First-principles data

r2SCAN gives an O atom (bonded to 1 In and 2 Zn; to 2 In and 2 Zn without the defect; 3.08 Å from the defect) at an O vacancy (charge +2; the missing O was bonded to 3 In and 1 Zn; nearest metals In at 2.4 Å, In at 2.6 Å, Zn at 2.8 Å, In at 3.2 Å and Zn at 3.3 Å) in InGaZnO4 (amorphous, low density, 5.24 g/cm³) (remark: not checked against measurements; a learned potential made the glass; includes a lasting rearrangement of the glass; without the cell's charged background, about 0.2 eV higher per unit of positive charge; with the core hole its sign may differ) an initial-state O 1s binding-energy shift (relative to its element's mean in the defect-free film) of -0.74 eV and an initial-state O 1s binding-energy shift (relative to the same atom without the defect) of -0.54 eV.
r²SCAN+rVV10//rev-vdW-DF2 predicts that MoN(CO)3 adsorbed on Mo/N-terminated β-Mo2N(001) (remark: the same calculation in rev-vdW-DF2 missed its lab check) has a formation energy (against Mo(s), CH4(g), H2O(g), NH3(g) and H2(g)) of 4.31 eV.
r²SCAN-D4//ωB97X-D3(BJ) gives the gas-phase dissociative electron attachment e⁻ + Ta(NtBu)Cl3 → TaCl3 + NtBu⁻ (remark: not checked against measurements; a ground state's spin is unsure) a thermochemical threshold energy at 0 K of 5.85 eV.
r2SCAN predicts that an Ag substitutional on Al (Ag(Al)) in InAl7N8 in Cm, no. 8 (ordered compound, not a random alloy, Wyckoff site 2a, 4 × N at d_avg = 1.91 Å) has a Bader charge of the Ag atom (defect charge -2) of 0.32 e.
rev-vdW-DF2//r²SCAN+rVV10 predicts that NH2 on trimethylsilylated α-cristobalite SiO2(101) (2.4 OSiMe3 and 2.4 OH per nm²) (coverage 0.61 per nm², reacted: its N on 1 Si, CH3 came loose from the slab, and in the surface 1 Si-C bond opened) (remark: not checked against measurements; one of several forms of this termination; other products may be lower) has a reactive adsorption energy from the gas (negative if exothermic) of -0.91 eV.
PBEsol ΔSCF on r²SCAN+rVV10 geometries predicts that a Cl atom (no bond to the surface; accepting 2 H bonds from N) of reacted Cl2 (split into Cl (on Si) and Cl (with no bond to the surface)) on NH2- and H-passivated Si(100)-2×1 (one of each per dimer, NH2 lining one side of the row and H the other) (adsorbate coverage of 0.85 per nm²) (remark: not checked against measurements; other products may be lower) has a core-level Cl 2p3/2 binding-energy shift (relative to Cl bonded to Cl in gaseous Cl2) of -6.83 eV.
r2SCAN predicts that an unsupported 0.76-nm-thick nanosheet with (100) faces, made of elemental rhodium (Rh) in Fm-3m, no. 225 (slab of 4 atomic layers, ordered H adlayer (6.9 atoms/nm²) on the top surface, 300 K, transport along [001]) (remark: not checked against measurements; magnetic here, unlike the bulk, perhaps spuriously; functionals differ widely on its moments) has a ballistic conductance per width (Fermi level shifted by -0.2 eV) of 16.7 G₀/nm, a ballistic conductance per width (Fermi level shifted by -0.1 eV) of 15.6 G₀/nm, a ballistic conductance per width (Fermi level shifted by +0.1 eV) of 14.8 G₀/nm and a ballistic conductance per width (Fermi level shifted by +0.2 eV) of 15.3 G₀/nm.
PBEsol ΔSCF on r²SCAN+rVV10 geometries gives a C atom (in C5H7CuO2; bonded to H and 2 C, and to Ru of the surface) of the adsorbed product of the step Cu(acac)2 → Cu(acac)* + acac* on clean Ru(0001) surface (adsorbate coverage of 0.99 per nm²) (remark: not checked against measurements; the product may have lower forms) a core-level C 1s binding-energy shift (relative to C bonded to 4 H in gaseous CH4, after adding the adsorbate-free surface's work function) of -1.52 eV.
DD-r²SCAN predicts that Cr on Ga's site in β-Ga2O3 in C2/m (on the Ga site with 6 O neighbours at a mean 2.00 Å, net spin 1 μB at charge +2 and 2 μB at charge +1, in a metastable form at charge +2) (remark: may be a broken-symmetry spin state; such values missed their lab check) has a vertical emission energy if radiative (electron capture at charge +2) of 3.21 eV.
r²SCAN+rVV10 gives an MFM capacitor at V = 0 (film: Pca21 HfO2 (001), both electrodes: Pt (111)) (8 cation planes thick, fcc Pt strained to fit the film, abrupt single-domain model, polarization counted from cubic fluorite, at the interface that the polarization points away from) (remark: not checked against measurements; the electrode is strained by up to 6.2%; an electrode reconstructed) a distance from the film's outermost cations to the electrode's first plane of 3.14 Å, a buckling of the electrode's first plane of 0.08 Å, a Bader charge of the nearer half of the electrode of 1.03 e/nm², a mean Bader charge of the film's outermost O of -1.11 e and a greatest height of the film's O beyond its outermost cations of 1.18 Å.
ωB97M-V//ωB97X-D3(BJ) predicts that the gas-phase dissociative electron attachment e⁻ + GeMe3(OCH2CF3) → GeMe3⁻ + OCH2CF3 (remark: not checked against measurements) has a thermochemical threshold energy at 0 K of 2.95 eV.
transition-state theory on ωB97M(2)//PBE0-D3(BJ) gives the gas-phase reaction ZrCp(OiPr)3 → ZrCpH(OiPr)2 + Me2CO (remark: not checked against measurements; the saddle lies below the separated products) a log10 of the high-pressure rate constant in s⁻¹ (200 °C) of -9.1, a log10 of the high-pressure rate constant in s⁻¹ (300 °C) of -5.3 and a log10 of the high-pressure rate constant in s⁻¹ (400 °C) of -2.6.